Calculated properties

crystal, symmetry, theory, result
Sc3Zn2Al, #65, r²SCAN, imaginary part of the interband dielectric function at 0.5 eV 21; imaginary part of the interband dielectric function at 0.75 eV 6.3; imaginary part of the interband dielectric function at 1 eV 10; imaginary part of the interband dielectric function at 1.25 eV 21; imaginary part of the interband dielectric function at 1.5 eV 28; imaginary part of the interband dielectric function at 2 eV 22
Sr2Pt3, #71, r²SCAN, imaginary part of the interband dielectric function at 3 eV 9.4; imaginary part of the interband dielectric function at 5 eV 7.6
Pt7Ga3, #12, r²SCAN, imaginary part of the interband dielectric function at 0.5 eV 61; imaginary part of the interband dielectric function at 0.75 eV 64; imaginary part of the interband dielectric function at 1 eV 47; imaginary part of the interband dielectric function at 1.25 eV 35; imaginary part of the interband dielectric function at 1.5 eV 30; imaginary part of the interband dielectric function at 2 eV 25
TaMoRh6, #123, r²SCAN, imaginary part of the interband dielectric function at 0.5 eV 23; imaginary part of the interband dielectric function at 0.75 eV 43; imaginary part of the interband dielectric function at 1 eV 66; imaginary part of the interband dielectric function at 1.25 eV 61; imaginary part of the interband dielectric function at 1.5 eV 57; imaginary part of the interband dielectric function at 2 eV 49
CoIr2, Immm, r²SCAN, imaginary part of the interband dielectric function at 0.5 eV 114; imaginary part of the interband dielectric function at 0.75 eV 84; imaginary part of the interband dielectric function at 1 eV 66; imaginary part of the interband dielectric function at 1.25 eV 50; imaginary part of the interband dielectric function at 1.5 eV 44; imaginary part of the interband dielectric function at 2 eV 40
LaPt2B, #180, r²SCAN, imaginary part of the interband dielectric function at 3 eV 12; imaginary part of the interband dielectric function at 5 eV 9.4
VRuIrGa, #216, r²SCAN, imaginary part of the interband dielectric function at 0.5 eV 23; imaginary part of the interband dielectric function at 0.75 eV 19; imaginary part of the interband dielectric function at 1 eV 15; imaginary part of the interband dielectric function at 1.25 eV 15; imaginary part of the interband dielectric function at 1.5 eV 23; imaginary part of the interband dielectric function at 2 eV 32
La3YNi8, #160, r²SCAN, imaginary part of the interband dielectric function at 0.5 eV 59; imaginary part of the interband dielectric function at 0.75 eV 70; imaginary part of the interband dielectric function at 1 eV 61; imaginary part of the interband dielectric function at 1.25 eV 45; imaginary part of the interband dielectric function at 1.5 eV 29; imaginary part of the interband dielectric function at 2 eV 24
YAgAu2Al2, #164, r²SCAN, imaginary part of the interband dielectric function at 3 eV 8.6; imaginary part of the interband dielectric function at 5 eV 8.4
CuPtSnS4, #74, r²SCAN, imaginary part of the interband dielectric function at 0.5 eV 18; imaginary part of the interband dielectric function at 0.75 eV 14; imaginary part of the interband dielectric function at 1 eV 3.8; imaginary part of the interband dielectric function at 1.25 eV 1.6; imaginary part of the interband dielectric function at 1.5 eV 3.3; imaginary part of the interband dielectric function at 2 eV 8.4
neodymium monobismuthide, #225, r2SCAN+rVV10, imaginary part of the interband dielectric function at 3 eV 13; imaginary part of the interband dielectric function at 5 eV 9.4
La6Mg23S, #225, r²SCAN, imaginary part of the interband dielectric function at 3 eV 10; imaginary part of the interband dielectric function at 5 eV 3.4
HfZrAs2Te2, #44, r²SCAN, imaginary part of the interband dielectric function at 3 eV 14; imaginary part of the interband dielectric function at 5 eV 12
BaPd2In5, Immm, r²SCAN, imaginary part of the interband dielectric function at 0.5 eV 43; imaginary part of the interband dielectric function at 0.75 eV 46; imaginary part of the interband dielectric function at 1 eV 52; imaginary part of the interband dielectric function at 1.25 eV 45; imaginary part of the interband dielectric function at 1.5 eV 31; imaginary part of the interband dielectric function at 2 eV 17
Y8ZnTe4S3, #166, r2SCAN+rVV10, imaginary part of the interband dielectric function at 0.5 eV 43; imaginary part of the interband dielectric function at 0.75 eV 25; imaginary part of the interband dielectric function at 1 eV 18; imaginary part of the interband dielectric function at 1.25 eV 13; imaginary part of the interband dielectric function at 1.5 eV 14; imaginary part of the interband dielectric function at 2 eV 7.2
La2YScSb4, P2/m, r2SCAN+rVV10, imaginary part of the interband dielectric function at 3 eV 12; imaginary part of the interband dielectric function at 5 eV 9.2